When a tin-for-indium substitution in ZnGaInO4 (space group P2/m) (Ga and Zn ordered in rows, charge +1, on the In site with 6 O at 2.17 to 2.23 Å, atom: O with 1 Zn at 2.02 Å, 1 Sn at 2.08 Å and 2 In at 2.20 to 2.21 Å, 2.1 Å from the defect) is calculated with r²SCAN ΔSCF (remark: such values missed their lab check), the core-level O 1s binding-energy shift (relative to the same site in the perfect crystal) is 0.69 eV, the core-level O 1s binding-energy shift (relative to the mean over O's sites in the perfect crystal) is 0.46 eV, the initial-state part of the O 1s shift (relative to the same site in the perfect crystal) is 0.69 eV and the final-state (screening) part of the O 1s shift (relative to the same site in the perfect crystal) is 0.00 eV.